Computed values

(11$\bar{2}$0) MgZnTe$_2$ surface in R3m, no. 160, 6.6 Å thick film; DFT (PBEsol); calculated direct band gap 2.001 eV
Zr3Te2S in R32, (10-10) surface, 7.4 Å film; DFT (PBE); ⟨d$_{NN}$⟩ 2.694 Å; slab thickness between the outermost nuclei 6.508 Å; minimum distance between any two atoms 2.519 Å
Co2TiSnO6 in R3; rigid-ion Morse (force field); atomic volume 11 Å³ per atom
W$_2$SSe$_3$ in P3m1, no. 156, Cl incorporated on the Se sublattice (site 2 of 3), site fraction 1/12; HSE06 hybrid DFT; calculated electronic gap between occupied and empty levels 0.000 eV
Si$_2$Ge$_3$C$_7$ in Cm, no. 8; r2SCAN meta-GGA; E$_f$ 0.7 eV/atom
(10$\bar{1}$1) tellurium-I surface, 8.4 Å thick film; TPSS (remark: doubtful: it includes the strain energy of another functional's geometry); surface energy per unit area 0.5 J m-2
CdZn5S6 in P3m1; DFT-LDA; bulk modulus B$_0$ 82 GPa
potassium zirconate in Pnma, no. 62, Rb incorporated on the K sublattice, site fraction 1/8; SCAN (remark: doubtful: it includes the strain energy of another functional's geometry); energy of substitution 0.1 eV
yttrium niobate in P2/c, no. 13, W incorporated on the Nb sublattice, site fraction 1/4; optB88-vdW (remark: doubtful: it includes the strain energy of another functional's geometry); energy of substitution 2.9 eV
InGaSeTe in R3m, no. 160; HSE06@PBE; calculated direct band gap 1.054 eV
Hf$_3$Nb$_3$Al$_2$C$_4$ in P$\bar{3}$m1, no. 164; DFT (PBE); a-axis lattice constant 3.214 Å; lattice parameter c 19.36 Å
Al$_2$SeS in P$\bar{6}$m2, no. 187, neutral Se self-interstitial, 32-site supercell; HSE06 hybrid DFT; calculated largest E$_g$ near the Fermi energy 1.757 eV; calculated electronic gap between occupied and empty levels 1.757 eV
SnSiO4 in Cmmm, (010) surface, 9.8 Å film; HSE06@PBE; E$_{vac}$ − E$_{CBM}$ 5.4 eV
WSeTe in P6$_3$mc, no. 186, sheet, 1 monolayer; r2SCAN meta-GGA (remark: doubtful); E$_{vac}$ − E$_{CBM}$ 3.3 eV
(11$\bar{2}$0) Hg$_2$STe surface in P3m1, no. 156, 8.8 Å thick film; DFT (PBEsol); E$_{vac}$ − E$_{CBM}$ 4.5 eV
(0001) hcp sodium surface, 15.5 Å thick film; DFT (PBEsol); DOS near E$_F$ (about ±0.2 eV) 0.494 states/eV per atom